Calculated properties

| Formula | Symmetry | Case | experimental value | Theory | Remark | Ionization potential (IP) [eV] |
|---|---|---|---|---|---|---|
| Sb2SSeTe | - | neutral V_Se center in a sheet, 20-site supercell | - | DFT-r2SCAN | doubtful | 4.85 |
| KMg2Cd2As3(11-20) surface | R-3m | 4.4 Å thick layer | - | HISS | - | 4.84 |
| HfS2Cl2 | - | sheet | - | WC | - | 6.11 |
| CeTeCl(001) surface | P4/nmm | 8.1 Å thick layer | - | DFT-HSE06 | - | 6.31 |
| MgCdS2(010) surface | Cm | 8.1 Å thick layer | - | TASK | - | 6.59 |
| Ba2Se3(110) surface | I4_1md | 6.4 Å thick layer | - | rev-vdW-DF2 | - | 4.22 |
| perovskite bismuth indate(100) surface | Pna2_1 | 8.9 Å thick layer | - | PBEsol+D3 | - | 5.98 |
| BaZrP2 | R-3m | (11-20) surface, 3.9 Å film | - | DFT-r2SCAN | - | 3.94 |
| MgZnSe2(110) surface | I-42d | 4.1 Å thick layer | - | OFR2 | - | 6.14 |
| SrO | - | (10-11) film, about 15 Å thick, with Se for the outermost O | - | DFT-PBEsol | - | 6.26 |
| Ca4PBr5(010) surface | C2/m | 6.2 Å thick layer | - | DFT-r2SCAN | - | 4.06 |
| InGa3Se4 | Cm | nanosheet, 1 layer thick | - | rVV10 | doubtful | 5.99 |
| ZnSb2 | P43212 | (100) surface, 8.9 Å film | - | HSE12s | - | 5.26 |
| SnSi8C(11-20) surface | R3m | 5.6 Å thick layer | - | HISS | - | 4.81 |
| Cd2OS | Cmc21 | (110) surface, 3.5 Å film | - | DFT-HSE06 | - | 6.57 |
| RbHgBr3(001) surface | C2/m | 15.3 Å thick layer | - | DFT-r2SCAN | - | 6.62 |
| TeSe2 | C2/m | sheet, 2 layers | - | HSE06+D3 | - | 5.48 |
| indium phosphide(100) surface | P4_2/mnm | 17.9 Å thick layer | InP (F-43m): ionisation energy = 5.65 eV ((100) face, cleaned and annealed surface, UV photoemission) | DFT-HSE06 | - | 5.71 |
| AgAuCl4 | - | sheet | - | WC | - | 6.72 |
| Cd2ZnS2Te(100) surface | Imm2 | 8.3 Å thick layer | - | DFT-HSE06 | - | 6.02 |
| CoTeI | C2/m | nanosheet, 3 layers thick | - | DFT-HSE06 | - | 5.26 |
| H2Cd2O3 | - | neutral V_O center (6-fold site) in a sheet, 28-site supercell | - | DFT-PBEsol | - | 2.07 |
| Ba2PdPH(010) surface | P2_1/m | 4.4 Å thick layer | - | DFT-r2SCAN | - | 2.76 |
| KNa2P(110) surface | Fm-3m | 10.1 Å thick layer | - | DFT-HSE06 | - | 2.79 |
| KCoCl3 | - | (10-10) film, about 12 Å thick (on the ordered crystal's own axes), with Na for the outermost K | - | DFT-r2SCAN | doubtful: the run may have ended in a false, metastable or unconverged electronic or spin state | 5.51 |
| AgBSe2 | - | Ga substituting for B in a sheet, 1 in 8 | - | DFT (LDA) | doubtful | 5.55 |
| CaSn2Te3(11-20) surface | P-3m1 | 11.1 Å thick layer | - | DFT-r2SCAN | - | 4.29 |
| strontium molybdate(001) surface | P2_1/c | 7.0 Å thick layer | - | HISS | - | 8.99 |
| Na2CdSnS4(100) surface | I-4 | 9.7 Å thick layer | - | sX-LDA | - | 6.30 |
| SrAlSiH(11-20) surface | P3m1 | 12.6 Å thick layer | - | HSEsol | - | 4.35 |
| CuC2NH2Br | P-1 | sheet, 2 layers | - | revTPSS | - | 4.42 |
| potassium hexabromoosmate(001) surface | C2/m | 11.9 Å thick layer | - | HSE12 | - | 6.36 |